formula & system & method & remark & result \\
\hline
scission of the Si-N bond of Si(OH)$_{3}$-NH$_{2}$ (a Si3N4 model cluster) by HF$_{2}$⁻ in aqueous solution & 6 additional explicit H₂O, etchant at 1 mol L⁻¹, associative reaction path & ωB97M-V/SMD//B3LYP-D4 & this method missed its lab check & G(reactant complex) − G(separated reactants) at 25 °C 3.0 kJ mol⁻¹; Gibbs energy of activation Δ‡G for TS1 measured from the isolated reactants (formation of the Si-F bond, 25 °C) 23.9 kJ mol⁻¹; ΔG of the adduct intermediate with respect to the separate reactants at 25 °C -28.5 kJ mol⁻¹; Gibbs energy of the Si–N cleavage transition state (TS2) at 25 °C measured from the reactants at infinite separation -20.7 kJ mol⁻¹; Gibbs free energy of the product complex relative to the separated reactants at 25 °C -39.5 kJ mol⁻¹ \\
the aqueous oxidation of the Si-Ge bond of SiH(GeH3)2-GeH3 (a cluster model of SiGe) by H2O2 with F⁻ & 3 further explicit waters, etchant at 1 mol/L, its parts already together, multistep oxidation & ωB97M-V/SMD//B3LYP-D4 & this method missed its lab check & G(reactant complex) − G(separated reactants) at 25 °C 22.0 kJ mol⁻¹; Gibbs activation energy ΔG‡ of TS1 measured from the separate reactants (2 H transfers with formation of the Si-O bond, 25 °C) 82.6 kJ mol⁻¹; ΔG of the adduct intermediate with respect to the separate reactants at 25 °C 74.5 kJ mol⁻¹; ΔG(TS2) vs. separated reactants (Ge–O forming, Si–Ge and O–O breaking, H transfer, 25 °C) 110.2 kJ mol⁻¹; Gibbs free energy of the product complex relative to the separated reactants at 25 °C -391.9 kJ mol⁻¹ \\
Si–Si bond cleavage in the silicon cluster model SiH$_{3}$-SiH$_{3}$ by OH⁻ in aqueous solution & 2 additional explicit H₂O, etchant at 1 mol L⁻¹, associative reaction path & PBE0-D3(BJ)/SMD//B3LYP-D4 & this method missed its lab check & G(reactant complex) − G(separated reactants) at 25 °C 29.4 kJ mol⁻¹; Gibbs energy of activation Δ‡G for TS1 measured from the isolated reactants (formation of the Si-O bond, 25 °C) 40.5 kJ mol⁻¹; G(first intermediate, adduct) − G(separated reactants) at 25 °C 28.4 kJ mol⁻¹; ΔG(separated reactants → Int2) at 25 °C, with the bond cleaved and a new substituent on the central atom 17.7 kJ mol⁻¹; Gibbs free energy of TS3 (H transfer) relative to the separated reactants at 25 °C 17.0 kJ mol⁻¹; Gibbs free energy of the product complex relative to the separated reactants at 25 °C -65.4 kJ mol⁻¹ \\
aqueous cleavage of the Ge-Si bond of Ge(OH)2-Si on an edge of a ten-atom cage cut from silicon and capped with H, as on a (100) face, with Si elsewhere (a cluster model of SiGe) by water & neat H₂O, direct path not via an adduct, 3 added explicit H₂O & r2SCAN-D4/SMD//B3LYP-D4 & this method missed its lab check & G(reactant complex) − G(separated reactants) at 25 °C 2.0 kJ mol⁻¹; relative Gibbs energy ΔG of the intermediate (bond cleaved, incoming group bound to the central atom, 25 °C, separated reactants as zero) 115.6 kJ mol⁻¹; relative free energy of the second transition structure (H transfer) at 25 °C, with the sum of the isolated reactants set to zero 113.4 kJ mol⁻¹; Gibbs free energy of the product complex relative to the separated reactants at 25 °C 13.0 kJ mol⁻¹ \\
aqueous-phase Hf–O bond scission in the cluster model Hf(OH)$_{3}$–OAl(OH)$_{2}$(H$_{2}$O) of doped or mixed HfO$_{2}$, etchant HF$_{2}$⁻ & pathway with the entering group first bound to the metal, at 1 M etchant with 3 more explicit waters & r2SCAN-D4/SMD//B3LYP-D4 & this method missed its lab check; includes the metal's uptake of water; the metal may hold too few waters; forms with a further bridge, which can be much lower, were left out & G(reactant complex) − G(separated reactants) at 25 °C -82.3 kJ mol⁻¹; Gibbs energy of activation Δ‡G for TS1 measured from the isolated reactants (formation of the Hf-F bond, 25 °C) -45.0 kJ mol⁻¹; Gibbs free energy change ΔG on going from the separated reactants to the second TS (Hf–F bond formation) at 25 °C -80.5 kJ mol⁻¹; relative Gibbs energy of TS3 (Hf-O scission, 25 °C, separated reactants = 0) -100.9 kJ mol⁻¹ \\
aqueous cleavage of the Si-O bond of Si(OH)3-OSO2OH (a cluster model of SiO2 in sulfuric acid) by OH⁻ with N(CH3)4⁺ & associative mechanism, 3 additional explicit waters, preformed etchant complex at 1 mol/L & LC-ωPBE-D3(BJ)/SMD//B3LYP-D4 & this method missed its lab check & G(reactant complex) − G(separated reactants) at 25 °C -139.3 kJ mol⁻¹; Gibbs energy of activation Δ‡G for TS1 measured from the isolated reactants (formation of the Si-O bond, 25 °C) -98.7 kJ mol⁻¹; ΔG of the adduct intermediate with respect to the separate reactants at 25 °C -111.8 kJ mol⁻¹; Gibbs free energy of the product complex relative to the separated reactants at 25 °C -147.5 kJ mol⁻¹ \\
peroxyacetic acid/HF oxidation of the Ge-H bond in the SiGe cluster model GeH(SiH$_{3}$)$_{2}$-H, in water & concerted oxidation pathway, 3 extra explicit waters, 1 mol L⁻¹ pre-associated etchant & PBE0-D3(BJ)/SMD//B3LYP-D4 & this method missed its lab check & G(reactant complex) − G(separated reactants) at 25 °C 25.0 kJ mol⁻¹; relative Gibbs free energy of the TS (separated reactants = 0, 25 °C, forms Ge-O and H-O, breaks Ge-H and O-O, transfers 2 H) 97.7 kJ mol⁻¹; Gibbs free energy of the product complex relative to the separated reactants at 25 °C -338.8 kJ mol⁻¹ \\
aqueous etch step in which F⁻ breaks the Si-O bond of Si(OH)$_{2}$F-OH & 3 additional explicit H₂O, etchant at 1 mol L⁻¹, associative reaction path & LC-ωPBE-D3(BJ)/SMD//B3LYP-D4 & this method missed its lab check & G(reactant complex) − G(separated reactants) at 25 °C 7.7 kJ mol⁻¹; ΔG of the adduct intermediate with respect to the separate reactants at 25 °C 9.2 kJ mol⁻¹; Gibbs free energy of the product complex relative to the separated reactants at 25 °C 28.1 kJ mol⁻¹ \\